First-principles data

We ran r²SCAN on rock-salt HfC(110) surface (space group Fm3̄m) (8.2 Å slab) and found that its DOS within ~0.2 eV of E_F is 0.347 states/eV per atom.
When CdSnTe2 (space group R-3m) is calculated with DFT-LDA, the DOS within ~0.2 eV of E_F is 0.281 states/eV per atom and the Fermi velocity averaged over the Fermi surface is 5.994 10⁵ m/s.
We ran GGA-PBE on orthorhombic TiAl₄(001) surface (space group Immm) (7.0 Å slab) and found that its DOS within ~0.2 eV of E_F is 1.040 states/eV per atom.
When tetragonal WGe₂(110) surface (space group I4/mmm) (9.4 Å slab) is calculated with RPBE, the DOS within ~0.2 eV of E_F is 0.618 states/eV per atom.
When tetragonal Pt₃Al (space group I4/mcm) is calculated with GGA-PBE, the DOS within ~0.2 eV of E_F is 0.485 states/eV per atom.
When monoclinic MoReS₄ (space group Cm) is calculated with WC, the DOS within ~0.2 eV of E_F is 0.433 states/eV per atom.
We ran GGA-PBE on orthorhombic Ta₄WC₅(010) surface (space group Immm) (8.8 Å slab) and found that its DOS within ~0.2 eV of E_F is 0.478 states/eV per atom.
We ran GGA-PBEsol on monoclinic TiTa₂W₃(100) surface (space group P2/m) (11.2 Å slab) and found that its DOS within ~0.2 eV of E_F is 1.172 states/eV per atom.
When B1 HfN(001) surface (13.6 Å slab) is calculated with revPBE, the DOS within ~0.2 eV of E_F is 0.259 states/eV per atom.
When tetragonal LaNiSi(100) surface (space group I4₁md) (4.2 Å slab) is calculated with r²SCAN, the DOS within ~0.2 eV of E_F is 0.867 states/eV per atom.
When anti-CdI2-type Ti₂O(101̄0) surface (15.5 Å slab) is calculated with r²SCAN, the DOS within ~0.2 eV of E_F is 0.878 states/eV per atom.
We ran GGA-PBEsol on monoclinic Ni₃Sn₃Bi(010) surface (space group Cm) (10.2 Å slab) and found that its DOS within ~0.2 eV of E_F is 0.586 states/eV per atom.